Calculated properties

cubic strontium titanate (Pm3̄m, cubic), under 4 GPa; HSE03; calculated band gap 3.0 eV; vs expt.: SrTiO3 (Pm-3m) at ambient pressure: band gap = 3.2 eV (bulk)
NaCl-type strontium selenide; GW (G0W0 from PBEsol); calculated band gap 3.5 eV; vs expt.: band gap = 3.81 eV (NaCl type, single crystal, 2 K, indirect, X conduction band to Γ valence band)
spinel Sn3N4 (Fd-3m); WC; calculated band gap 0.4 eV; vs expt.: band gap = 1.6 eV (γ, spinel, direct, approximate)
monoclinic SnTaTe₄ (P2/m, monoclinic); r2SCAN+rVV10; calculated band gap 0.0 eV
orthorhombic ZrGeO₄ (zirconium germanate) (Pmn2₁, orthorhombic); revPBE; calculated band gap 2.1 eV
trigonal ordered In₀.₂₅Al₀.₇₅N (P3m1, trigonal), constrained to the InGa₃N₄ lattice; HSE06; calculated band gap 2.4 eV
tetragonal BrHf₂PSi₂ (P4mm, tetragonal), constrained to the Hf₂Si₂PCl lattice; HSE06+D3(BJ)-ATM; calculated band gap 0.0 eV
cubic ordered Al₀.₇₅In₀.₂₅ (Pm3̄m, cubic); PBE+SOC; calculated band gap 0.0 eV